Simulation summary

Compound, Space group, Case, Theory, Remark, Result
4H-SiC, P63mc, "Cl on C's site next to vanadium (V, which isn't a vacancy) on Si's site, on the hexagonal site of C and the hexagonal site of Si, net spin 2 μB at charge 0 and 3 μB at charge -1, in a metastable form at charge 0", HISS, the spin is unsure; depends on the cell's size; such values missed their lab check, "E_rel (q = 0, from the q = -1 geometry) 0.59 eV; SHR in charge state 0, from the geometry of charge state -1 9.1; effective phonon frequency ħΩ for charge state 0 in the 0/-1 configuration coordinate diagram 60 meV; E_rel (q = -1, from the q = 0 geometry) 0.42 eV; SHR in charge state -1, from the geometry of charge state 0 6.2; effective phonon frequency ħΩ for charge state -1 in the 0/-1 configuration coordinate diagram 60 meV"
α-Al2O3, R-3c, "Pb on Al's site, net spin 1 μB at charge 0 and 0 μB at charge -1", r²SCAN, such values missed their lab check, "E_rel (q = 0, from the q = -1 geometry) 1.18 eV; SHR in charge state 0, from the geometry of charge state -1 25; effective phonon frequency ħΩ for charge state 0 in the 0/-1 configuration coordinate diagram 37 meV; E_rel (q = -1, from the q = 0 geometry) 1.28 eV; SHR in charge state -1, from the geometry of charge state 0 27; effective phonon frequency ħΩ for charge state -1 in the 0/-1 configuration coordinate diagram 37 meV"
diamond cubic Si, -, "Al_{Si}–S_{Si} complex, M_tot = 0 μ_B at q = +1, M_tot = 1 μ_B at q = 0", HISS, such values missed their lab check, "E_rel (q = +1, from the q = 0 geometry) 0.40 eV; SHR in charge state +1, from the geometry of charge state 0 13; effective phonon frequency ħΩ for charge state +1 in the +1/0 configuration coordinate diagram 31 meV; E_rel (q = 0, from the q = +1 geometry) 0.15 eV; SHR in charge state 0, from the geometry of charge state +1 7.1; effective phonon frequency ħΩ for charge state 0 in the +1/0 configuration coordinate diagram 21 meV"
HfO2, Pca21, "C on O's site, on the O site with 3 Hf neighbours at a mean 2.10 Å, net spin 1 μB at charge +1 and 0 μB at charge 0, in a metastable form at charge +1", HISS, such values missed their lab check, "E_rel (q = +1, from the q = 0 geometry) 1.24 eV; SHR in charge state +1, from the geometry of charge state 0 35; effective phonon frequency ħΩ for charge state +1 in the +1/0 configuration coordinate diagram 30 meV; E_rel (q = 0, from the q = +1 geometry) 1.18 eV; SHR in charge state 0, from the geometry of charge state +1 34; effective phonon frequency ħΩ for charge state 0 in the +1/0 configuration coordinate diagram 29 meV"
A-type La2O3, -, "C_{La}, μ_tot(q = +4) = 3 μB, μ_tot(q = +3) = 2 μB, q = +3 in a metastable atomic configuration", HISS, it has rearranged away from the named sites; the same atoms are lower as another defect; the spin is unsure; such values missed their lab check, "E_rel (q = +4, from the q = +3 geometry) 1.14 eV; SHR in charge state +4, from the geometry of charge state +3 43; effective phonon frequency ħΩ for charge state +4 in the +4/+3 configuration coordinate diagram 22 meV; E_rel (q = +3, from the q = +4 geometry) 1.25 eV; SHR in charge state +3, from the geometry of charge state +4 43; effective phonon frequency ħΩ for charge state +3 in the +4/+3 configuration coordinate diagram 25 meV"
quartz-type GeO2, -, "Mg_{Ge}, μ_tot(q = 0) = 0 μB, μ_tot(q = -1) = 1 μB, q = -1 in a metastable atomic configuration", HISS, it has rearranged away from the named sites; from an extrapolated curve; such values missed their lab check, "E_rel (q = -1, from the q = 0 geometry) 2.39 eV"
wurtzite AlN, P6_3mc, "Ga_{Al}–Vac_{N} complex, M_tot = 1 μ_B at q = +2, M_tot = 0 μ_B at q = +1", r²SCAN, such values missed their lab check, "E_rel (q = +2, from the q = +1 geometry) 0.95 eV; SHR in charge state +2, from the geometry of charge state +1 31; effective phonon frequency ħΩ for charge state +2 in the +2/+1 configuration coordinate diagram 26 meV; E_rel (q = +1, from the q = +2 geometry) 1.15 eV; SHR in charge state +1, from the geometry of charge state +2 30; effective phonon frequency ħΩ for charge state +1 in the +2/+1 configuration coordinate diagram 33 meV"
tetragonal SrTiO3, I4/mcm, "Cu_{Ti}, M_tot = 1 μ_B at q = +2, M_tot = 0 μ_B at q = +1", HSE, a lower electronic state was found; depends on the cell's size; may include a distortion of the host itself; from an extrapolated curve; such values missed their lab check, "E_rel (q = +2, from the q = +1 geometry) 1.08 eV; SHR in charge state +2, from the geometry of charge state +1 28"
B4 ZnO, -, "Na_{Zn}–Vac_{O} complex, M_tot = 1 μ_B at q = 0, M_tot = 0 μ_B at q = -1", DD-r²SCAN, one charge is never the lowest (negative U); such values missed their lab check, "E_rel (q = 0, from the q = -1 geometry) 1.19 eV; SHR in charge state 0, from the geometry of charge state -1 71; effective phonon frequency ħΩ for charge state 0 in the 0/-1 configuration coordinate diagram 14 meV; E_rel (q = -1, from the q = 0 geometry) 1.09 eV; SHR in charge state -1, from the geometry of charge state 0 46; effective phonon frequency ħΩ for charge state -1 in the 0/-1 configuration coordinate diagram 20 meV"
anatase TiO2, I4_1/amd, "Al_{Ti}, M_tot = 2 μ_B at q = +1, M_tot = 1 μ_B at q = 0", DD-r²SCAN, the same atoms are lower as another defect; from an extrapolated curve; such values missed their lab check, "E_rel (q = +1, from the q = 0 geometry) 1.09 eV; SHR in charge state +1, from the geometry of charge state 0 25"
m-ZrO2, -, "Tc_{Zr}, M_tot = 1 μ_B at q = +2, M_tot = 2 μ_B at q = +1", DD-r²SCAN, such values missed their lab check, "E_rel (q = +2, from the q = +1 geometry) 0.96 eV; SHR in charge state +2, from the geometry of charge state +1 21; effective phonon frequency ħΩ for charge state +2 in the +2/+1 configuration coordinate diagram 38 meV; E_rel (q = +1, from the q = +2 geometry) 1.04 eV; SHR in charge state +1, from the geometry of charge state +2 24; effective phonon frequency ħΩ for charge state +1 in the +2/+1 configuration coordinate diagram 37 meV"
wurtzite BeO, -, "B_{Be}, μ_tot(q = -2) = 1 μB, μ_tot(q = -3) = 0 μB, q = -3 in a metastable atomic configuration", HISS, it has rearranged away from the named sites; one charge is never the lowest (negative U); such values missed their lab check, "E_rel (q = -2, from the q = -3 geometry) 2.19 eV; SHR in charge state -2, from the geometry of charge state -3 32; effective phonon frequency ħΩ for charge state -2 in the -2/-3 configuration coordinate diagram 62 meV; E_rel (q = -3, from the q = -2 geometry) 1.99 eV; SHR in charge state -3, from the geometry of charge state -2 28; effective phonon frequency ħΩ for charge state -3 in the -2/-3 configuration coordinate diagram 64 meV"
low quartz (SiO2), -, "C_{O}–Li_{i} complex, M_tot = 0 μ_B at q = +3, M_tot = 1 μ_B at q = +2", HSE, the same atoms are lower as another defect; one charge is never the lowest (negative U); the pair isn't bound at some charges; an unsure charge correction; such values missed their lab check, "E_rel (q = +3, from the q = +2 geometry) 1.45 eV; SHR in charge state +3, from the geometry of charge state +2 23; effective phonon frequency ħΩ for charge state +3 in the +3/+2 configuration coordinate diagram 56 meV; E_rel (q = +2, from the q = +3 geometry) 1.50 eV; SHR in charge state +2, from the geometry of charge state +3 22; effective phonon frequency ħΩ for charge state +2 in the +3/+2 configuration coordinate diagram 61 meV"
InGaZnO4, P2/m, "Al_{Ga}–Vac_{Ga} complex, ordered-cation model, N↑ − N↓ equivalent to 1 μB at q = 0 and 0 μB at q = -1", r²SCAN, the spin is unsure; one charge is never the lowest (negative U); such values missed their lab check, "E_rel (q = 0, from the q = -1 geometry) 0.69 eV; SHR in charge state 0, from the geometry of charge state -1 27; effective phonon frequency ħΩ for charge state 0 in the 0/-1 configuration coordinate diagram 19 meV; E_rel (q = -1, from the q = 0 geometry) 1.36 eV; SHR in charge state -1, from the geometry of charge state 0 57; effective phonon frequency ħΩ for charge state -1 in the 0/-1 configuration coordinate diagram 21 meV"
ZB InP, -, "In_{P}, M_tot = 2 μ_B at q = 0, M_tot = 1 μ_B at q = -1", r²SCAN, such values missed their lab check, "E_rel (q = 0, from the q = -1 geometry) 0.21 eV; SHR in charge state 0, from the geometry of charge state -1 16; effective phonon frequency ħΩ for charge state 0 in the 0/-1 configuration coordinate diagram 12 meV; E_rel (q = -1, from the q = 0 geometry) 0.23 eV; SHR in charge state -1, from the geometry of charge state 0 17; effective phonon frequency ħΩ for charge state -1 in the 0/-1 configuration coordinate diagram 13 meV"
rhombohedral perovskite LaAlO3, -, "Fe_{Al}, M_tot = 3 μ_B at q = +2, M_tot = 2 μ_B at q = +1", HISS, the spin is unsure; such values missed their lab check, "E_rel (q = +2, from the q = +1 geometry) 0.78 eV; SHR in charge state +2, from the geometry of charge state +1 15; effective phonon frequency ħΩ for charge state +2 in the +2/+1 configuration coordinate diagram 41 meV; E_rel (q = +1, from the q = +2 geometry) 0.82 eV; SHR in charge state +1, from the geometry of charge state +2 16; effective phonon frequency ħΩ for charge state +1 in the +2/+1 configuration coordinate diagram 43 meV"
β-Ga2O3, C2/m, "Ca on Ga's site next to a vacancy of O, on the Ga site with 4 O neighbours at a mean 1.84 Å and the O site with 3 Ga neighbours at a mean 1.91 Å, net spin 2 μB at charge +3 and 1 μB at charge +2", DD-r²SCAN, such values missed their lab check, "E_rel (q = +3, from the q = +2 geometry) 1.35 eV; SHR in charge state +3, from the geometry of charge state +2 37; effective phonon frequency ħΩ for charge state +3 in the +3/+2 configuration coordinate diagram 32 meV; E_rel (q = +2, from the q = +3 geometry) 1.52 eV; SHR in charge state +2, from the geometry of charge state +3 37; effective phonon frequency ħΩ for charge state +2 in the +3/+2 configuration coordinate diagram 37 meV"
CuAu-I ordered InGaAs2, P-4m2, "Ag on Ga's site, net spin 0 μB at charge 0 and 1 μB at charge -1", r²SCAN, the spin is unsure; such values missed their lab check, "E_rel (q = 0, from the q = -1 geometry) 0.04 eV; SHR in charge state 0, from the geometry of charge state -1 2.3; effective phonon frequency ħΩ for charge state 0 in the 0/-1 configuration coordinate diagram 11 meV; E_rel (q = -1, from the q = 0 geometry) 0.04 eV; SHR in charge state -1, from the geometry of charge state 0 2.5; effective phonon frequency ħΩ for charge state -1 in the 0/-1 configuration coordinate diagram 12 meV"
zinc-blende GeSi, -, Mn_{Ge}, r²SCAN with HSE06 band edges, "unreliable, as a larger cell changes the relaxation energy greatly; this method missed its lab check on levels", relaxation energy for hole capture in charge state -1 0.13 eV
wurtzite GaN, P63mc, "Sc on Ga's site next to interstitial N, net spin 2 μB at charge +1 and 1 μB at charge 0", HSE, such values missed their lab check, "E_rel (q = +1, from the q = 0 geometry) 0.99 eV; SHR in charge state +1, from the geometry of charge state 0 34; effective phonon frequency ħΩ for charge state +1 in the +1/0 configuration coordinate diagram 26 meV; E_rel (q = 0, from the q = +1 geometry) 1.25 eV; SHR in charge state 0, from the geometry of charge state +1 26; effective phonon frequency ħΩ for charge state 0 in the +1/0 configuration coordinate diagram 45 meV"
MgO, Fm-3m, "vanadium at the magnesium position, M_tot = 1 μ_B at q = +2, M_tot = 2 μ_B at q = +1", HSE, such values missed their lab check, "E_rel (q = +2, from the q = +1 geometry) 1.25 eV; SHR in charge state +2, from the geometry of charge state +1 16; effective phonon frequency ħΩ for charge state +2 in the +2/+1 configuration coordinate diagram 74 meV; E_rel (q = +1, from the q = +2 geometry) 1.29 eV; SHR in charge state +1, from the geometry of charge state +2 17; effective phonon frequency ħΩ for charge state +1 in the +2/+1 configuration coordinate diagram 70 meV"
Ga7AlAs8, F-43m, "Ru on Al's site, an ordered alloy", r²SCAN with HSE06 band edges, "unreliable, as a larger cell changes the relaxation energy greatly", relaxation energy for electron capture in charge state +1 0.15 eV; average vibrational quantum for electron capture by a centre of charge +1 23 meV
zinc-blende GaAs, -, "Te_{As}–Vac_{Ga} complex, M_tot = 2 μ_B at q = 0, M_tot = 1 μ_B at q = -1", HISS, such values missed their lab check, "E_rel (q = 0, from the q = -1 geometry) 0.16 eV; SHR in charge state 0, from the geometry of charge state -1 22; effective phonon frequency ħΩ for charge state 0 in the 0/-1 configuration coordinate diagram 7 meV; E_rel (q = -1, from the q = 0 geometry) 0.28 eV; SHR in charge state -1, from the geometry of charge state 0 20; effective phonon frequency ħΩ for charge state -1 in the 0/-1 configuration coordinate diagram 14 meV"
zinc-blende GaP, F-43m, "As_{Ga}, M_tot = 0 μ_B at q = 0, M_tot = 1 μ_B at q = -1", HISS, such values missed their lab check, "E_rel (q = 0, from the q = -1 geometry) 0.72 eV; SHR in charge state 0, from the geometry of charge state -1 37; effective phonon frequency ħΩ for charge state 0 in the 0/-1 configuration coordinate diagram 19 meV; effective phonon frequency ħΩ for charge state -1 in the 0/-1 configuration coordinate diagram 11 meV; emission FWHM at 0 K for hole capture in charge state -1 0.21 eV"
beta-Si3N4, -, "Tc_{Si}, M_tot = 3 μ_B at q = -4, M_tot = 2 μ_B at q = -5", DD-r²SCAN, one charge is never the lowest (negative U); an unsure charge correction; such values missed their lab check, "E_rel (q = -4, from the q = -5 geometry) 0.63 eV; SHR in charge state -4, from the geometry of charge state -5 10; effective phonon frequency ħΩ for charge state -4 in the -4/-5 configuration coordinate diagram 50 meV; E_rel (q = -5, from the q = -4 geometry) 0.63 eV; SHR in charge state -5, from the geometry of charge state -4 9.8; effective phonon frequency ħΩ for charge state -5 in the -4/-5 configuration coordinate diagram 51 meV"
HfZrO4, Pc, "W on Hf's site next to interstitial H, net spin 0 μB at charge +3 and 1 μB at charge +2", HISS, the pair isn't bound at some charges; such values missed their lab check, "E_rel (q = +3, from the q = +2 geometry) 1.08 eV; SHR in charge state +3, from the geometry of charge state +2 23; effective phonon frequency ħΩ for charge state +3 in the +3/+2 configuration coordinate diagram 41 meV; E_rel (q = +2, from the q = +3 geometry) 1.09 eV; SHR in charge state +2, from the geometry of charge state +3 24; effective phonon frequency ħΩ for charge state +2 in the +3/+2 configuration coordinate diagram 40 meV"
luzonite Ga3AlAs4, P-43m, "interstitial Si, an ordered alloy", r²SCAN with HSE06 band edges, "a lower state may be missing; unreliable, as a larger cell changes the relaxation energy greatly", relaxation energy for electron capture in charge state +1 0.90 eV; average vibrational quantum for electron capture by a centre of charge +1 14 meV
cubic Y2O3, Ia-3, "Ti on Y's site, on the Y site with 6 O neighbours at a mean 2.28 Å, net spin 1 μB at charge +2 and 0 μB at charge +1, in a metastable form at charge +1", DD-r²SCAN, from an extrapolated curve; such values missed their lab check, "E_rel (q = +2, from the q = +1 geometry) 1.51 eV; SHR in charge state +2, from the geometry of charge state +1 44"
cubic CdTe, -, "Sb_{Cd}, M_tot = 0 μ_B at q = +1, M_tot = 1 μ_B at q = 0", HISS, such values missed their lab check, "E_rel (q = +1, from the q = 0 geometry) 0.81 eV"
C, Fd-3m, "Li_{C}, M_tot = 2 μ_B at q = +1, M_tot = 3 μ_B at q = 0", DD-r²SCAN, the spin is unsure; such values missed their lab check, "E_rel (q = +1, from the q = 0 geometry) 0.16 eV; SHR in charge state +1, from the geometry of charge state 0 4.8; effective phonon frequency ħΩ for charge state +1 in the +1/0 configuration coordinate diagram 35 meV; E_rel (q = 0, from the q = +1 geometry) 0.33 eV; SHR in charge state 0, from the geometry of charge state +1 4.7; effective phonon frequency ħΩ for charge state 0 in the +1/0 configuration coordinate diagram 70 meV"
diamond-cubic Ge, Fd-3m, "Al_{Ge}–In_{Ge} complex, M_tot = 1 μ_B at q = -1, M_tot = 0 μ_B at q = -2", HISS, the pair isn't bound at some charges; such values missed their lab check, "E_rel (q = -1, from the q = -2 geometry) 0.17 eV; SHR in charge state -1, from the geometry of charge state -2 11; effective phonon frequency ħΩ for charge state -1 in the -1/-2 configuration coordinate diagram 16 meV; E_rel (q = -2, from the q = -1 geometry) 0.20 eV; SHR in charge state -2, from the geometry of charge state -1 11; effective phonon frequency ħΩ for charge state -2 in the -1/-2 configuration coordinate diagram 19 meV"
bixbyite In2O3, -, "N_{i}, μ_tot(q = +4) = 1 μB, μ_tot(q = +3) = 0 μB, q = +3 in a metastable atomic configuration", HSE, the same atoms are lower as another defect; from an extrapolated curve; such values missed their lab check, "E_rel (q = +4, from the q = +3 geometry) 1.55 eV; SHR in charge state +4, from the geometry of charge state +3 46"